Computed values

Task: estimate the r²SCAN+rVV10 result for the reaction Ru(acac)2(CO)2 → C12H13O6Ru* + H* (by C-H scission, with the H going to the surface's N; Ru(acac)2(CO)2 = bis(acetylacetonato)dicarbonylruthenium) at a full inhibitor layer of aniline (bound by aniline → C6H6N* + ½ H2; 4.5 per nm²), less one molecule per cell, on TiN (100), bare (supercell area of 1.78 nm²) (remark: not checked against measurements; an unconfirmed saddle).
Answer: transition-state energy (relative to the separated reactants) 1.16 eV, activation barrier (from the adsorbed state) 2.01 eV and shift of the transition-state energy by the inhibitor (inhibited less uninhibited surface, each at its best site) 3.40 eV

Q: What does transition-state theory on ωB97M-V//r²SCAN+rVV10 give for the reaction O-H* + Ru(PhEt)(Et-chd) → O-Ru(PhEt)(Et-chd·H)* (Ru(PhEt)(Et-chd) = (1-ethyl-1,4-cyclohexadiene)(ethylbenzene)ruthenium) on hydroxylated α-cristobalite SiO2(101) (4.9 single silanols/nm²) (1.63 nm² supercell, gas pressure 10 Pa) (remark: r2SCAN+rVV10 missed its lab check on sticking probabilities; a lower path may exist; the product can fall back, so it assumes a further step that takes 1 s)?
A: The log10 of the net rate per site in s⁻¹, ignoring competing reactions (150 °C) is -10.0, the log10 of the net rate per site in s⁻¹, ignoring competing reactions (250 °C) is -11.1, the log10 of the net rate per site in s⁻¹, ignoring competing reactions (350 °C) is -11.8 and the log10 of the net rate per site in s⁻¹, ignoring competing reactions (450 °C) is -12.3.

Q: What does rev-vdW-DF2//r²SCAN+rVV10 give for the reaction [C6H12BO2]* + HfCl4 → Cl* + [C6H12BO2]HfCl3* at a full inhibitor layer of pinacolborane (bound by HBpin → BC6H12O2* + ½ H2; 2.7 per nm²) on pristine W(110) (supercell area of 1.48 nm²) (remark: not checked against measurements; the top may be a constrained point on the way into the layer)?
A: The transition-state energy (relative to the separated reactants) is 1.87 eV.

Task: estimate the optB88-vdW//r²SCAN+rVV10 result for the reaction Ru(dmpd)* + H2 → RuH* + Hdmpd on amorphous HfO2 with 6.7 OH per nm², carrying the product of O-H* + Ru(dmpd)2 → O-Ru(dmpd)* + Hdmpd (1.19 nm² cell) (remark: not checked against measurements; a structure isn't fully relaxed; one patch of a glass that a learned potential made; the precursor's own reaction is doubtful; the reference surface relaxed to a lower form).
Answer: reaction energy (from the separated reactants to the separated products) 3.25 eV and desorption energy of the gaseous product 3.33 eV

Task: estimate the transition-state theory on r²SCAN+rVV10 result for the reaction Si-H* + HfCp(NMe2)3 → Si-Hf(C5H5)(NMe2)2* + HNMe2 (HfCp(NMe2)3 = (cyclopentadienyl)tris(dimethylamido)hafnium) on β-Si3N4(0001) with 6.0 Si-H/nm² and 6.0 NH/nm² (1.50 nm² supercell, gas pressure 10 Pa) (remark: this method missed its lab check on sticking probabilities; a lower path may exist; with estimated vibrations).
Answer: log10 of the prefactor of the reaction from the adsorbed state in s⁻¹ (250 °C) 9.3 and log10 of the rate constant of the reaction from the adsorbed state in s⁻¹ (250 °C) -10.7

Q: What does rev-vdW-DF2//r²SCAN+rVV10 give for the reaction MoO2(acac)2 → MoO2(acac)* + acac* (MoO2(acac)2 = bis(acetylacetonato)dioxomolybdenum) on bare Ru(0001) (1.57 nm² cell) (remark: not checked against measurements)?
A: The reaction energy (from the separated reactants to the adsorbed products) is -3.54 eV.

Task: estimate the ωB97M-V//r²SCAN+rVV10 result for the reaction O-H* + MoO2Cl2 → O-MoO2Cl* + HCl at a full inhibitor layer of octylphosphonic acid (bound by OctPO3H2 → OctPO3H2*; 4.5 per nm²) on amorphous Al2O3 with 7.2 OH per nm² (1.11 nm² cell) (remark: not checked against measurements; one patch of a glass that a learned potential made; the reference layer relaxed to a lower form; the slab has a lower form).
Answer: reaction energy (from the separated reactants to the separated products) 1.82 eV

Task: estimate the transition-state theory on rev-vdW-DF2//r²SCAN+rVV10 result for the reaction SiMe3(NMe2) → SiMe3* + NMe2* (SiMe3(NMe2) = (dimethylamino)trimethylsilane) on ZnO(0001) (wurtzite, hydroxylated, bridging OH 5.6/nm²) (1.08 nm² supercell, gas pressure 10 Pa) (remark: this method missed its lab check on sticking probabilities; a lower path may exist; an unconfirmed saddle; includes a rearrangement of the surface; the polar slab has an unscreened field; the saddle may be that of another motion; with estimated vibrations).
Answer: Arrhenius activation energy of the reaction from the adsorbed state (250 °C) 0.52 eV, log10 of the rate constant of the reaction from the adsorbed state in s⁻¹ (250 °C) 6.7 and log10 of the forward rate per site in s⁻¹, ignoring the reverse reaction (250 °C) -3.1

Task: estimate the RPBE//r²SCAN+rVV10 result for the reaction C4H7O2* + H2 → nPrCOOH + H* at a full inhibitor layer of butanoic acid (bound by nPrCOOH → C4H7O2* + ½ H2; 6.1 per nm²) on pristine Cu(111) (supercell area of 1.48 nm²) (remark: r2SCAN+rVV10 missed its lab check on layers' densities and losses).
Answer: activation barrier (from the adsorbed state) 0.34 eV, transition-state energy (relative to the separated reactants) 0.80 eV, reaction energy (from the separated reactants to the adsorbed products) -0.10 eV, reaction energy (from the separated reactants to the separated products) -1.88 eV and desorption energy of the gaseous product -1.78 eV